Calculated properties

At the ωB97M-V//ωB97X-D3(BJ) level, gaseous ZrCl3(hfac) (name: trichloro(hexafluoroacetylacetonato)zirconium) shows a change in the cation's energy on relaxing from the neutral's geometry of -0.62 eV and a change in the anion's energy on relaxing from the neutral's geometry of -0.66 eV.
According to ωB97M-V//ωB97X-D3(BJ), gaseous La(OH)(OEt)2 (name: diethoxo(hydroxo)lanthanum) has a change in the cation's energy on relaxing from the neutral's geometry of -0.91 eV and a change in the anion's energy on relaxing from the neutral's geometry of -0.04 eV.
According to ωB97M-V//ωB97X-D3(BJ), gaseous SbH(tBu)2 (name: bis(tert-butyl)hydridoantimony) has a change in the cation's energy on relaxing from the neutral's geometry of -0.47 eV.